Computed values

r²SCAN run on low-density amorphous InGaZnO₄ (4.75 g/cm³), In atom (neighbours O at 2.09, 2.09, 2.13 and 2.13 Å; nearest metal Zn at 3.16 Å; 1.95 Å from the defect) at an O vacancy (charge +1; the missing O was bonded to 2 In and 1 Ga; nearest metals Ga at 1.7 Å, In at 2.0 Å, In at 2.3 Å, Ga at 3.3 Å and Zn at 3.8 Å) (remark: a learned potential made the glass; this form is never the stable one in HSE06) finished: s-orbital spin population in the atom's PAW sphere = 0.038 electrons, p-orbital spin population in the atom's PAW sphere = 0.030 electrons, d contribution to the atomic spin moment inside the PAW sphere = 0.010 electrons
HSE06-D3(BJ)//r2SCAN+rVV10 with a ωB97M-V cluster correction run on otherwise hydrogen-covered silicon (110) surface, reaction Si2H6(g) → Si2H5* + H* (dissociative adsorption) at two bonded surface atoms (bare Si and bare Si), 1.25 nm² surface cell (remark: not checked against measurements) finished: adsorption energy prior to reaction, negative for binding = -0.57 eV, reaction energy from separated reactants to product = -2.46 eV